1. Al3YN4 (Cm, #8), substitutional indium impurity at the aluminum site (In_Al), an ordered alloy, on the 2a site with 4 N neighbours at a mean 1.96 Å: r2SCAN meta-GGA (remark: this charge state isn't settled) Q_Bader(In), q = +1 1.50 e
2. Ga2O3 in the amorphous state, Ga atom (neighbours O at 1.79, 1.81, 1.81 and 1.97 Å; nearest metal Ga at 2.84 Å; 2.7 Å from the defect) at interstitial H (charge 0; as unbonded H; nearest metals Ga at 2.4 Å, Ga at 2.7 Å, Ga at 2.8 Å, Ga at 2.9 Å and Ga at 3.0 Å): r2SCAN meta-GGA (remark: a learned potential made the glass; this method's Ga and In couplings were 30 to 70% too small in two measured radicals; the isotropic part lacks core polarization; this form is never the stable one in HSE06) A_iso(⁶⁹Ga) -22.0 MHz, smallest-magnitude principal value of the ⁶⁹Ga hyperfine tensor -21.6 MHz, intermediate-magnitude principal component of the gallium-69 hyperfine interaction -21.9 MHz, largest-magnitude ⁶⁹Ga A-tensor principal component -22.6 MHz